Simulation summary

Formula	Space group	Case	Theory	Remark	Calculated VBM–CBM gap [eV]	measured
(100) Ge1 Mo1 Si1 surface	P4/nmm, #129	13.6 Å slab	PBEsol	-	0.00	-
Ir2 Ti3 W1	P4/mmm, #123	-	PBEsol	-	0.00	-
(11-20) S2 Te1 Zn3 surface	P3m1, #156	4.0 Å slab	r²SCAN	-	3.21	-
Al4 Cu5 Ni1	Cm, #8	-	N12	-	0.00	-
(11-20) C1 Cu1 Nb2 S2 surface	P3m1, #156	5.0 Å slab	HSEsol	-	0.00	-
Ti3CAs	Cmcm	-	mBEEF	-	0.00	-
(101) Au2 In1 surface	I4/mcm, #140	9.1 Å slab	HSE12s	-	0.00	-
(100) Pd2 Zn5 surface	P4/mbm, #127	8.7 Å slab	PBEsol	-	0.00	-
(100) Cu1 Pt5 surface	C2/m, #12	17.4 Å slab	PBEsol	-	0.00	-
InSe	Cmcm	-	rev-vdW-DF2	-	0.21	InSe (γ): band gap = 1.25 eV (direct, bulk)
YScInN3	P4/nmm	(100) surface, 9.9 Å film	HISS	-	1.90	-
Ba2 F2 Na2 S1 Se1	Imma, #74	-	PBEsol+D3(BJ)	-	2.89	-
YCuS2	P212121	(001) surface, 6.2 Å film	HSE06	-	2.55	-
MgCd3Zn2Te3Se3	Cm	-	HSE06	-	1.73	-
Hg1 S1	Pmmn, #59	-	sX-LDA	-	0.62	Hg1 S1 (P3121): band gap = 2.0 eV (red form)
Pb3SnSe4	I4/mmm	(100) surface, 9.1 Å film	HISS	-	0.97	-
(110) Al2 Ir1 Ru3 Ta2 surface	P4mm, #99	10.8 Å slab	PBEsol	-	0.00	-
Al3 Sc5	I4/mmm, #139	-	LDA	-	0.00	-
(110) Mo2 Nb1 Pt1 surface	Ama2, #40	8.2 Å slab	HSE06	-	0.00	-
(100) Mg1 Pt2 Ti2 surface	P4/mbm, #127	7.5 Å slab	HSE06	-	0.00	-
ScNb2O6	P21/c	(001) surface, 8.5 Å film	PBEsol	-	0.00	-
Yb2OS2	P21/c	(010) surface, 10.0 Å film	r²SCAN	4f levels left out	2.75	-
Hf2 P1 S2	C2/m, #12	-	rev-vdW-DF2	-	0.00	-
Pd6AuSn	P-6m2	-	BLYP	-	0.00	-